[PBEsol] CoAl (Pm-3m), free-standing 0.78 nm diameter [100] nanowire, 12 atoms per repeat, as Al6Co6, 300 K, current along the wire, by projection on atomic spheres: share of the ballistic conductance (on the undercoordinated atoms) = 84.0 %
[r2SCAN+rVV10] In-substituted polar orthorhombic HfO2 with In on 6.25% of cation sites and 1.56% of the O sites vacant to compensate it, (001) thin film under 0% epitaxial strain, equal biaxial, one Hf30In2O63 SQS supercell, single-domain, Cartesian 1 along the longest lattice vector of the polar cell, 3 along +P with fluorite as the zero of polarization (remark: not checked against measurements): piezoelectric constant e33 = -1.19 C/m², piezoelectric constant e31 = -1.38 C/m², piezoelectric constant e32 = -1.23 C/m², piezoelectric constant e15 = -0.14 C/m², piezoelectric constant e24 = 0.60 C/m²
[r2SCAN] Si (Fd-3m), cleavage on the (211) plane (remark: this method missed its lab check; may depend on the slab's thickness; the slab may have begun to change phase, so it may depend on the thickness; leaves out plastic flow and lattice trapping): Griffith mode-I fracture toughness (lowest over the crack front's directions) = 0.73 MPa m^0.5, Griffith mode-I fracture toughness (highest over the crack front's directions) = 0.75 MPa m^0.5
[HISS] CuAu-type In0.5Ga0.5As, Ir incorporated on the Ga sublattice (Ir(Ga)), overall spin moment 0 μB when the defect charge is +2, 1 μB when it is +1 (remark: from an extrapolated curve; such barriers missed their lab check, and real ones can be far lower): classical capture barrier from the configuration-coordinate curves (electron capture at charge +2) = 0.67 eV
[r2SCAN] amorphous In-Ga oxide (In:Ga = 1:5), Ga atom (bonded to 4 O and 1 H; to 5 O without the defect; 2.09 Å from the defect) at an O vacancy holding one H (charge +1; as H on metal; the missing O was bonded to 3 Ga; nearest metals Ga at 1.8 Å, Ga at 2.2 Å, Ga at 2.3 Å, Ga at 2.8 Å and Ga at 3.4 Å) (remark: such values missed their lab check; a learned potential made the glass): quadrupole coupling C_Q of ⁷¹Ga = -22.4 MHz, field-gradient asymmetry η = 0.73
[rev-vdW-DF2] AlCl3 adsorbed on W(110)-(2×1)-O with 0.5 ML O in threefold hollows, molecularly adsorbed at 0.88 per nm² (remark: not checked against measurements; counts from the monomer, though the vapour can be largely dimers; at best metastable, as a reacted form is lower in r2SCAN+rVV10): adsorption energy (negative if bound) = -1.67 eV
[LAK on r2SCAN geometries] amorphous InGaZnO4, O atom (bonded to 2 In and 2 Zn at 1.92 to 2.17 Å), quenched sample no. 4, free of defects (remark: such values missed their lab check; a learned potential made the glass): quadrupole coupling C_Q of ¹⁷O = 0.89 MHz
[LDA on r2SCAN+rVV10 geometries] free-standing (001) slab of polar orthorhombic (Pca21) HfO2 with 6 cation layers, polar direction [001], H2O taken up on top and bottom (1 each per 26 Å² cell), faces identified by the polarization of the freshly cut slab (remark: not checked against measurements; the film left that phase as it relaxed, and what it became depends on the search): excess energy per surface area (mean of both faces, relative to the crystal and free H2O at 0 K) = 0.581 J/m², energy relative to the bulk monoclinic (P21/c) phase and free H2O at 0 K = 206.9 meV per cation
[r2SCAN+rVV10] I-covered Al(111) at a coverage of 1.2 I atoms/nm², starting from the clean surface, surface unit cell of 0.83 nm² (remark: from a provisional projection): mean ICOHP of the intact back bonds to Al before the modification (surface Al bonded to 1 I of the added atoms) = -1.97 eV, mean ICOHP of the intact back bonds to Al after the modification (surface Al bonded to 1 I of the added atoms) = -1.82 eV
[LAK on r2SCAN geometries] Al-doped 4H-SiC (P6₃mc, 1.56% of Si sites substituted, 7.6×10²⁰ cm⁻³), ordered array of neutral impurities on hexagonal (h) sites, 4 nearest-neighbor C, pure host's r2SCAN lattice, local symmetry 3m, spin-orbit coupling neglected (remark: not checked against measurements; another form is close in energy, and other methods may prefer it): dopant scattering potential for holes (rms matrix element times cell volume, between states 0.59 Å⁻¹ apart and 0.14 eV from the band edge) = 81 eV Å³
[LAK on r2SCAN geometries] In-Ga-O in the amorphous phase (In:Ga at. ratio 3:1), Ga atom (neighbours O at 1.80, 1.86 and 1.87 Å; H at 1.62 Å; nearest metal In at 3.01 Å; 1.62 Å from the defect) at an O vacancy holding one H (charge +1; as H on metal; the missing O was bonded to 1 In and 2 Ga; nearest metals Ga at 1.7 Å, In at 2.2 Å, Ga at 2.4 Å, Ga at 2.7 Å and Ga at 3.5 Å) (remark: such values missed their lab check; a learned potential made the glass; the sign means little, as η is near 1): quadrupole coupling C_Q of ⁷¹Ga = 14.8 MHz, field-gradient asymmetry η = 0.84
[r2SCAN+rVV10] a-Al2O3 surface, F surface density 7.2 nm⁻², reaction Al* + F* + HNMe2(g) → Al(NMe2)* + HF(g) at a top Al atom (originally bonded to 2 O and 2 F), surface unit cell of 1.11 nm² (remark: not checked against measurements; one patch of a glass that a learned potential made; the surface is metastable, as it has a lower form): reaction energy of the ligand's uptake = 1.00 eV
[RPBE//r2SCAN+rVV10] F-covered Cu(110) at a coverage of 5.6 F atoms/nm², starting from the clean surface, removal of one surface atom as CuF(g), surface unit cell of 0.72 nm² (remark: not checked against measurements; an upper bound): removal energy (at the easiest site found, with any ligands taken from the surface) = 2.81 eV
[scalar-relativistic r2SCAN] single gas-phase pair of neutral I and Au atoms, lowest-energy state found, separate α and β spatial orbitals: net number of unpaired spins (1.1 Å apart) = 0.00, net number of unpaired spins (1.2 Å apart) = 0.00, net number of unpaired spins (1.3 Å apart) = 0.00, net number of unpaired spins (1.4 Å apart) = 0.00, net number of unpaired spins (1.5 Å apart) = 0.00, net number of unpaired spins (1.6 Å apart) = 0.00
[rev-vdW-DF2] MoSi2 (I4/mmm, no. 139), (102) face, outer planes as cut: Mo/Si/Si/Mo at depths of 0.0/0.4/0.8/1.2 Å, axes: 3.2 × 3.2 × 7.9 Å (remark: not checked against measurements): work function = 4.3 eV; vs experiment: MoSi2 (I4/mmm): work function 4.73 eV
[ωB97X-D3(BJ)] TS of the ScBr2 + HBr abstraction channel in the gas-phase reaction of H atoms with ScBr3, via the spin-doublet route: magnitude of the imaginary frequency = 220 cm-1, total Hirshfeld charge on the first reactant's atoms = -0.14 e, net spin population on the first reactant's atoms = 0.98
[optB88-vdW//rev-vdW-DF2] NHN* → NH* + N* on Ru(10-11) (remark: the same calculation in rev-vdW-DF2 missed its lab check): activation barrier from the adsorbed reactant = 0.47 eV
[PBE0-D3(BJ)//ωB97X-D3(BJ)] gas-phase dissociative ionization e⁻ + LuMe → Lu⁺ + CH3 + 2 e⁻ (remark: not checked against measurements): thermochemical threshold energy at 0 K = 8.64 eV
[r2SCAN-D4//ωB97X-D3(BJ)] the gas-phase dissociation AlMe2(OMe) → AlMe(OMe) + CH3 (remark: not checked against measurements): bond dissociation energy at 0 K = 3.23 eV
[HSE06] C dangling bond (backed by three Si, a C adatom over a second-layer C) near the interface of SiO2 on the polar faces of 4H-SiC, in a-SiO2 0.4 Å from interface 1, the Si-face 4H-SiC(0001)/a-SiO2 interface (remark: one site in one model; one charge is only metastable; this method missed its lab check): vertical level above valence band of 4H-SiC (charge -1 to 0) = 2.44 eV, relaxation energy after the vertical transition (charge -1 to 0) = 0.83 eV, mass-weighted displacement ΔQ between the charge states (0/-1) = 1.5 amu^½ Å
[r2SCAN+rVV10] freestanding Hf0.5Zr0.5O2 membrane with (011) faces and 8 cation layers, derived from the monoclinic P21/c polymorph, alternating Hf and Zr planes, 3 H2O adsorbed per 38 Å² cell on each surface (remark: not checked against measurements; sensitive to the arrangement of H; the k-mesh can miss a band edge): ionisation energy (face with the higher vacuum level) = 6.01 eV, ionisation energy (face with the lower vacuum level) = 5.96 eV, electron affinity (face with the higher vacuum level) = 1.58 eV, electron affinity (face with the lower vacuum level) = 1.53 eV, calculated band gap (counting any surface states) = 4.4 eV
[ωB97M-V//ωB97X-D3(BJ)] gaseous N2H2, name: diazene: change in the cation's energy on relaxing from the neutral's geometry = -0.66 eV
[PBEsol + Boltzmann transport with electron-phonon scattering] CsCl-type LuMg (remark: the same calculation in r2SCAN missed its lab check): phonon-limited resistivity at 295 K = 25.4 μΩ cm, electron mean free path at 295 K, as ρλ over the phonon-limited resistivity = 4.06 nm
[r2SCAN+rVV10] anatase TiO2:B (2 B replacing Ti, 1 O vacancy, 16-formula-unit cell), fully optimized lattice, most stable atomic arrangement found (remark: this method missed its lab check; these methods wrongly put other TiO2 phases below rutile): energy relative to the rutile phase = 39.1 meV per formula unit